Computed values

r2SCAN with HSE06 band edges run on MgCaSe2 [R-3m], Al-on-Mg substitution (Al_Mg) finished: E_ZPL (hole capture, initial charge 0) = 2.53 eV, relaxation energy for hole capture in charge state 0 = 0.48 eV, average phonon energy ⟨ħω⟩ for hole trapping at a defect of charge 0 = 22 meV, S (Huang–Rhys, lower bound) for h⁺ capture at q = 0 = 21.7, classical activation energy for non-radiative capture of a hole by the defect with charge 0 = 2.17 eV, PL peak position for radiative hole capture by the 0 charge state = 2.05 eV
r2SCAN+rVV10 with HSE06 band edges run on BiKS2 [R-3m], S antisite on the Bi site (S_Bi) (remark: further charges may be stable) finished: zero-phonon line for electron capture in charge state 0 = 1.08 eV, relaxation energy for electron capture in charge state 0 = 0.58 eV, avg. phonon energy (e⁻ capture at q = 0) = 19 meV, HR factor S, lower limit (e⁻ capture, charge state 0) = 29.9, classical electron capture barrier ΔEb (initial charge 0) = 0.11 eV, emission peak energy for radiative electron capture in charge state 0 = 0.50 eV
r2SCAN with HSE06 band edges run on Cu2Ga2TeS3 [C2], interstitial H (remark: further charges may be stable) finished: E_ZPL (hole capture, initial charge -1) = 0.96 eV, relaxation energy for hole capture in charge state -1 = 0.14 eV, average phonon energy ⟨ħω⟩ for hole trapping at a defect of charge -1 = 86 meV, classical activation energy for non-radiative capture of a hole by the defect with charge -1 = 1.22 eV, PL peak position for radiative hole capture by the -1 charge state = 0.82 eV, emission FWHM at 300 K for hole capture in charge state -1 = 0.27 eV
r2SCAN with HSE06 band edges run on AuKS5 [Ibam], As-on-S substitution (As_S), Wyckoff position 16k (0.21, 0.18, 0.11) finished: E_ZPL (hole capture, initial charge -1) = 1.64 eV, relaxation energy for hole capture in charge state -1 = 0.25 eV, average phonon energy ⟨ħω⟩ for hole trapping at a defect of charge -1 = 26 meV, S (Huang–Rhys, lower bound) for h⁺ capture at q = -1 = 9.5, classical activation energy for non-radiative capture of a hole by the defect with charge -1 = 1.93 eV, PL peak position for radiative hole capture by the -1 charge state = 1.39 eV